Calculated properties

wurtzite GaN (P63mc), Ca on Ga's site next to Li on Ga's site, charge -2, spin 1/2, about Cs symmetry, nucleus: Li with 4 N at 1.99 to 2.07 Å, part of the defect, 2.07 Å from the atom with the most spin by DFT-HSE06 → ⁷Li A-tensor eigenvalue with the smallest absolute value 2.02 MHz, A(⁷Li) principal value (middle in magnitude) -5.94 MHz, ⁷Li principal hyperfine coupling constant of largest magnitude -6.10 MHz